Task: estimate the r²SCAN+U result for PuSrTl$_2$Cl$_8$ [P$\bar{1}$, no. 2].
Answer: nearest neighbours (Pu–Cl) 2.56 Å, nearest neighbours (Sr–Cl) 2.84 Å and nearest neighbours (Tl–Cl) 2.98 Å

Task: estimate the r2SCAN meta-GGA result for Cu$_{12}$Sb$_3$AsS$_{16}$ [Amm2, no. 38].
Answer: nearest neighbours (As–S) 2.28 Å, nearest neighbours (Cu–S) 2.28 Å and nearest neighbours (Sb–S) 2.42 Å

Task: estimate the r2SCAN meta-GGA result for marcasite FeTe$_2$ [Pnnm, no. 58].
Answer: nearest neighbours (Fe–Te) 2.55 Å

Q: What does r2SCAN meta-GGA give for Ga$_3$Au$_2$MgCa$_2$ [Cm, no. 8]?
A: The nearest neighbours (Au–Ga) is 2.66 Å, the nearest neighbours (Mg–Au) is 2.70 Å and the nearest neighbours (Ca–Au) is 2.97 Å.

Task: estimate the r2SCAN meta-GGA result for Pt$_3$Pd$_4$Fe$_2$ [C2/m, no. 12].
Answer: nearest neighbours (Fe–Pd) 2.70 Å, nearest neighbours (Fe–Pt) 2.71 Å and nearest neighbours (Pd–Pt) 2.71 Å

Q: What does r²SCAN+rVV10 give for Cs$_2$S$_2$ [Immm, no. 71]?
A: The nearest neighbours (S–S) is 2.11 Å and the nearest neighbours (Cs–S) is 3.47 Å.

Task: estimate the r2SCAN meta-GGA result for BaGeRuO5 [C2/c].
Answer: nearest neighbours (Ge–O) 1.76 Å, nearest neighbours (Ru–O) 1.87 Å and nearest neighbours (Ba–O) 2.61 Å

Q: What does r²SCAN+rVV10 give for C$_{13}$H$_{12}$F$_2$N$_2$O$_4$ [Pc, no. 7]?
A: The nearest neighbours (C–C) is 1.38 Å.

Q: What does r2SCAN meta-GGA give for AuHfSi [Pnma, no. 62]?
A: The nearest neighbours (Au–Si) is 2.48 Å and the nearest neighbours (Hf–Si) is 2.80 Å.

Q: What does r2SCAN meta-GGA give for Cu$_3$PtPd$_4$ [Pmma, no. 51]?
A: The nearest neighbours (Pd–Pd) is 2.65 Å, the nearest neighbours (Pd–Cu) is 2.66 Å and the nearest neighbours (Pd–Pt) is 2.69 Å.

Task: estimate the r2SCAN meta-GGA result for Pd$_2$V$_5$Ti [P$\bar{4}$m2, no. 115].
Answer: nearest neighbours (V–V) 2.41 Å, nearest neighbours (Ti–V) 2.43 Å and nearest neighbours (V–Pd) 2.70 Å

Task: estimate the r2SCAN meta-GGA result for CaSrF$_4$ [I4$_1$/amd, no. 141].
Answer: nearest neighbours (Ca–F) 2.39 Å and nearest neighbours (Sr–F) 2.48 Å

Task: estimate the r2SCAN meta-GGA result for La4Rh3Pt [Pmm2].
Answer: nearest neighbours (Rh–Pt) 2.93 Å, nearest neighbours (La–Rh) 2.95 Å and nearest neighbours (La–Pt) 2.98 Å

Q: What does r²SCAN+rVV10 give for Sn$_2$NaCsI$_6$ [R3, no. 146]?
A: The nearest neighbours (Sn–I) is 3.04 Å, the nearest neighbours (Na–I) is 3.28 Å and the nearest neighbours (Cs–I) is 3.72 Å.

Task: estimate the r²SCAN+rVV10 result for barberiite (NH$_4$BF$_4$).
Answer: nearest neighbours (N–H) 1.02 Å and nearest neighbours (B–F) 1.40 Å

Q: What does r²SCAN+rVV10 give for C$_5$H$_{18}$CeClO$_{10}$ [P$\bar{1}$, no. 2]?
A: The nearest neighbours (H–O) is 0.97 Å, the nearest neighbours (H–C) is 1.09 Å, the nearest neighbours (C–O) is 1.25 Å, the nearest neighbours (H–Cl) is 2.10 Å and the nearest neighbours (Ce–O) is 2.46 Å.